compound	system	theory	remark	log10 of the net rate per site in s⁻¹, ignoring competing reactions (150 °C)	log10 of the net rate per site in s⁻¹, ignoring competing reactions (250 °C)	log10 of the net rate per site in s⁻¹, ignoring competing reactions (350 °C)
amorphous SiO2 surface with an OH density of 4.1 nm⁻²	reaction [C2H3O2]* + Ru(EtCp)2 → EtCp* + [C2H3O2]Ru(EtCp) (Ru(EtCp)2 = bis(ethylcyclopentadienyl)ruthenium) at a full inhibitor layer of acetic acid (bound by AcOH + OH* → C2H3O2* + H2O; 3.4 per nm²), 1.45 nm² supercell, gas pressure 10 Pa	transition-state theory on HSE06-D3(BJ)//r²SCAN+rVV10	not checked against measurements; from a constrained structure, not a true saddle; one patch of a glass that a learned potential made; the slab has a lower form; with estimated vibrations	-34.5	-28.6	-24.5